Formula  Case  Method  Remark  Result
β-Si₃N₄(0001) surface with 6.0 OH/nm² and 6.0 NH/nm²  ordered monolayer of the silanetriol C12H28O3Si (O-H* + R-Si(OH)3 → O-Si(OH)2R* + H2O, R = dodecyl), 2 molecules per nm², 1 per cell  rev-vdW-DF2  this kind of calculation missed its lab check; such tilts were far too large; the silanes aren't cross-linked  tilt angle of the tails relative to the surface normal 69 °
wurtzite-structure (B4) CoO(0001) with 5.7 bridging OH per nm², standing in for the native oxide of cobalt  reaction [C4H9S]* + MoCl5 → Cl* + [C4H9S]MoCl4 at a full inhibitor layer of butanethiol (bound by BuSH + OH* → C4H9S* + H2O; 5.7 per nm²), 1.40 nm² cell  optB88-vdW//r2SCAN+rVV10  not checked against measurements; in the adsorbed product the ligand only bridges to the surface; its electronic state is in doubt; other bonds change too; this method nearly closes the oxide's gap  energy of the adsorbed products relative to the separated reactants 1.02 eV